DFT results

tetragonal InPdCoSc (P4/nmm), (100) facet | r²SCAN | specific surface energy: 1.5 J/m2
hexagonal Zr2Te3F2 (P-6m2) | r2SCAN+rVV10 | total magnetic moment per atom: 0.0 Bohr magnetons per atom
orthorhombic InMn6Mo3Si2 (Immm) | r²SCAN | total magnetic moment per atom: 0.0 Bohr magnetons per atom
trigonal Fe3Mn3Cr2Ti3Zr (P3m1), (0001) facet | r²SCAN | specific surface energy: 2.4 J/m2
cubic Sn2Ag3Ge3P6 (I-43m) | r²SCAN | shear modulus μ: 37 GPa | Young modulus: 94 GPa
orthorhombic RhFe3O6 (Pna21) | r2SCAN+U, by a search for non-collinear orders | M_tot (noncollinear): 1.51 μB per formula unit
trigonal MnLiTe2 (P-31m) | r²SCAN | site magnetic moment (max.): 4.30 μ_B | magnetic polarization J: 0.50 T | absolute spin polarisation at the Fermi level: 90 % | energy by which FM order is favored over the best competing order: 79.5 meV per magnetic atom
Al3C2 (P-3m1) | r²SCAN | atomic volume: 12 Å³/atom